Within BEEF-vdW, vanadium on the Y site in cubic CaY₂O₄ [Fd-3m, no. 227] (site fraction 1/16) is found to have a total magnetic moment per cell of 1.997 μ_B and a maximum local spin moment of 1.822 μ_B.